Calculated properties

crystal; system; method; remark; result
O at the coincidence interface of Rh(111) with Si-terminated 3C-SiC(111); most stable site, one solute atom per 0.75 nm², matched at 4:3 surface cells, rotated by 30°, SiC strained by 0.7% and 0.7%; r2SCAN meta-GGA; an idealized interface, with no sites tried inside the SiC; "d_min(O-Si) at the O solute 1.66 Å; d_min(O-Rh) at the O solute 2.04 Å; q_Bader of the O solute -1.31 e; atomic magnetic moment of the O solute, Hirshfeld partitioning 0.00 μ_B; Voronoi volume VV of solute O 13.7 Å³"
interstitial O at the coincidence interface of Pnma NiSi(010) with two sheets of graphene; most stable site, one solute atom per 1.13 nm², matched at 4:21 surface cells, rotated by 12.6°, graphene strained by 2.4% and 1%; r2SCAN+rVV10; an idealized interface, with no sites tried inside the graphene; "d_min(O-Si) at the O solute 1.68 Å; q_Bader of the O solute -1.67 e; Voronoi volume VV of solute O 15.6 Å³"